First-principles data

Compound, Symmetry, Theory, Optical transition energy (median) [eV]
Rb2SnClBr5, I4mm, DFT (r2SCAN), 8.472